Computed values

r2SCAN meta-GGA predicts that the recoil ejection of Br from the surface of Br/Cu(110) at a coverage of 2.8 atoms/nm² (topmost Br, bonded to 2 Cu atoms of the slab, initial velocity along the outward normal, 0.72 nm² supercell, T = 0 K) has a mean d_Br-Cu to the surface prior to the kick of 2.37 Å, an initial Bader charge of the Br recoil atom of -0.45 e and a pre-recoil average Bader net charge of the copper atoms bonded to it of 0.17 e.